DFT results

CaTb<sub>3</sub>Sc<sub>4</sub>Te<sub>8</sub> (No. 166) | r2SCAN | density ρ 6.45 g/cm3 | signed distance to the hull of all other phases (positive above) 65 meV/atom | N(E<sub>F</sub>) 0.67 per eV per atom
RuAlB (No. 63) | r2SCAN | formation enthalpy -0.27 eV/atom
PmPt<sub>2</sub>B<sub>2</sub>C (No. 123) | r2SCAN | density ρ 11.93 g/cm3 | signed distance to the hull of all other phases (positive above) 63 meV/atom | N(E<sub>F</sub>) 0.31 per eV per atom
ScHf2Ir2PtSnBiTe (Cm) | r2SCAN | shear modulus of elasticity 63 GPa | E 166 GPa
ThVN<sub>3</sub> (No. 15), temperature: 300 | r2SCAN | phonon thermal conductivity κ<sub>ph</sub> in the direction where it is highest, from the Boltzmann equation with r2SCAN at 300 K 5.31 W/(m·K) | mean κ<sub>lat</sub> at 300 K with no phonon–isotope scattering (r2SCAN phonon BTE) 3.69 W/(m·K) | fractional four-phonon contribution to the inverse lifetime of heat-carrying phonons at 300 K from Boltzmann transport theory at the r2SCAN level 8.8 % | phonon MFP at 50% of cumulative κ<sub>L</sub> at 300 K from the Boltzmann transport equation with r2SCAN 10.0 nm | lattice thermal conductivity along the a axis at 300 K from the Boltzmann transport equation with r2SCAN 2.93 W/(m·K) | component of the lattice thermal conductivity tensor along b at 300 K (DFT-r2SCAN, BTE) 2.85 W/(m·K)
RbIrTaO6 (P4122) | r2SCAN | atomic volume 15.2 A^3/atom
Li2SrTiSe4 (I-42m) | r2SCAN | shear modulus of elasticity 14 GPa | E 38 GPa
CaMgPdSn (No. 216) | r²SCAN+rVV10 | bulk modulus 69 GPa
GaAl2SI5 (P-1) | r2SCAN | calculated min. direct gap 3.27 eV
Pd<sub>5</sub>Ag<sub>3</sub>Au<sub>4</sub> (No. 115), spin-orbit: if heavy | Ziman's formula (on r²SCAN's electron-phonon coupling, with PBEsol's spin-orbit correction) | relative increase in electron-phonon resistivity with temperature at 300 K in r²SCAN (spin-orbit correction included, if any) 0.350 % per K
Ag (I-43d) | r2SCAN | formation enthalpy 0.03 eV/atom
ordered CdSiAs<sub>0.5</sub>P<sub>1.5</sub> (No. 5) | DD-r²SCANH with spin-orbit coupling | DD-r2SCANH minimum direct gap minus fundamental gap 0.00 eV